Simulation summary

[optB88-vdW//rev-vdW-DF2] the reaction Al(CH3)ClI* → Al(CH3)I* + Cl* on Al/Cu-terminated η2-CuAl(001) (axes b < c < a) (remark: this method puts whole depositions too far uphill): ΔE_rxn (species adsorbed separately) = 0.18 eV
[RPBE//r2SCAN+rVV10] clean AlN(10-10), reaction GaCl3(g) → GaCl2* + Cl* (dissociative adsorption; GaCl2 goes to the N atom and Cl to the Al atom) at two top atoms that face each other across a trough (bare Al and bare N), 1.23 nm² cell (remark: not checked against measurements; other bonds change too): reaction energy from separated reactants to product = -2.36 eV
[optB88-vdW//rev-vdW-DF2] the reaction CHCHCH* → C2H2* + CH* on Ir(100) (remark: not checked against measurements): ΔE_rxn (species adsorbed separately) = -0.52 eV
[PBE0-D3(BJ) on r2SCAN+rVV10 geometries] amorphous Ga2O3, reaction Ga-O + H2S → Ga-SH + H-O of one molecule with one Ga-O bond, at one 2.01 Å bond picked as typical, with the attacked Ga bonded to 6 O, and the leaving O to 3 Ga at angles of 107° and 131° to the bond (remark: the same calculation in r2SCAN+rVV10 missed its lab check on reaction energies; a learned potential made the glass; other bonds change too; the search is unsure in glasses with a metal): net reaction energy E_rxn (reference: molecule in vacuum and empty glass matrix, negative values favorable) = 1.15 eV
[rev-vdW-DF2//r2SCAN+rVV10] clean (111) surface of Pt, reaction SiH2Cl2 → SiH2Cl* + Cl* (dissociative adsorption), 1.07 nm² slab cell (remark: not checked against measurements; its electronic state is in doubt): reaction energy from separated reactants to product = -1.15 eV
[r2SCAN on r2SCAN+rVV10 geometries] a-InGaZnO4, reaction In-O + NH3 → In-NH2 + H-O of one molecule with one In-O bond, indium–oxygen bond of 2.13 Å taken as representative, attacked indium with 5 O neighbours, leaving oxygen bonded to 1 Ga, 2 Zn and 1 In at 110°, 114° and 116° to the bond (remark: the same calculation in r2SCAN+rVV10 missed its lab check on reaction energies; a learned potential made the glass; other bonds change too; the search is unsure in glasses with a metal): net reaction energy E_rxn (reference: molecule in vacuum and empty glass matrix, negative values favorable) = 1.87 eV
[PBE0-D3(BJ) on r2SCAN+rVV10 geometries] amorphous La2Hf2O7, reaction La-O + HCl → La-Cl + H-O of one molecule with one La-O bond, at one 2.41 Å bond picked for a low transition state and for a low product, with the attacked La bonded to 6 O, and the leaving O to 1 Hf and 2 La at angles of 86° and 117° to the bond (remark: the same calculation in r2SCAN+rVV10 missed its lab check on reaction energies; a learned potential made the glass; other bonds change too; the search is unsure in glasses with a metal; the molecule falls apart with no barrier; the attacked bond doesn't fully break; the energy may include a settling of the glass): net reaction energy E_rxn (reference: molecule in vacuum and empty glass matrix, negative values favorable) = -2.44 eV
[rev-vdW-DF2] dissociation of adsorbed Mo(NH3)P into adsorbed Mo(NH3) and P on Mo/N-terminated β-Mo2N(001) (remark: this method puts whole depositions too far uphill): ΔE_rxn (species adsorbed separately) = 0.10 eV
[r2SCAN+rVV10//rev-vdW-DF2] the reaction Hf(N(CH3)2)3Cp(NH)* → Hf(N(CH3)2)2Cp(NH)* + N(CH3)2* on Hf/N-terminated HfN(100) (remark: this method puts whole depositions too far uphill): ΔE_rxn (species adsorbed separately) = -0.37 eV
[optB88-vdW//rev-vdW-DF2] MoOCl4* + SiI3* → MoOCl3* + SiClI3* on Si-terminated h-MoSi2(10-11) (remark: this method puts whole depositions too far uphill; the surface itself rearranges; an adsorbate has partly split): ΔE_rxn (species adsorbed separately) = 0.39 eV
[RPBE//r2SCAN+rVV10] clean Si0.5Ge0.5(100) p(2×2) with asymmetric dimers, etch step (*Ge)(*GeF)(*Si)SiF → the surface without it + SiF2(g) (SiF2 leaving, with its neighbour's F; once the site has reacted with 1 F2), periodic slab with a lateral area of 1.22 nm² (remark: r2SCAN+rVV10 missed its lab check on desorption; for the first to leave a perfect terrace; one random arrangement of the alloy): ΔEr (final state: separated products) = 2.16 eV, desorption energy of the gas-phase product = 0.07 eV
[r2SCAN+rVV10] a-MgSiO3, reaction Si-O + HCl → Si-Cl + H-O of one molecule with one Si-O bond, one site chosen for a low-lying TS, bond length 1.63 Å, attacked Si neighbors: 4 O, leaving O neighbors: 1 Si + 2 Mg, angles to the bond: 113°, 127° (remark: this method missed its lab check on reaction energies; a learned potential made the glass; other bonds change too; the search is unsure in glasses with a metal; the molecule falls apart with no barrier; the attacked bond doesn't fully break): net reaction energy E_rxn (reference: molecule in vacuum and empty glass matrix, negative values favorable) = 0.23 eV
[rev-vdW-DF2] CCHCHCHCCHCHC* dissociation into CHCHCHC* and CCHCHC* on O-precovered Rh(111) (6.0 O/nm²), simulation cell of 1.01 nm² in the surface plane (remark: not checked against measurements; the layer rearranges into a higher form than its reference, and a lower one may exist): ΔE_rxn (species adsorbed separately) = 0.41 eV
[PBE0-D3(BJ) on r2SCAN+rVV10 geometries] amorphous SiO2 of low density, reaction Si-O + NH3 → Si-NH2 + H-O of one molecule with one Si-O bond, at one 1.61 Å bond picked as typical, with the attacked Si bonded to 4 O, and the leaving O to 2 Si at an angle of 146° to the bond (remark: the same calculation in r2SCAN+rVV10 missed its lab check on reaction energies; the glass is a bond-switching model): net reaction energy E_rxn (reference: molecule in vacuum and empty glass matrix, negative values favorable) = 1.01 eV
[r2SCAN+rVV10//rev-vdW-DF2] elementary step *Al(CH3CH(CH2)CH3)3Cl → *Al(CH3CH(CH2)CH3)3 + *Cl over the Al-terminated Ni2Al3 (10-11) facet (remark: this method puts whole depositions too far uphill): ΔE_rxn (species adsorbed separately) = -0.23 eV
[r2SCAN+rVV10] otherwise passivated Si(001)-(2×1):H surface, reaction Br* + H* → HBr(g) (recombinative desorption) at facing atoms of two dimer rows (Si-Br and Si-H), periodic cell with a 2.36 nm² cross section (remark: not checked against measurements): ΔE_rxn (to separated products) = 3.28 eV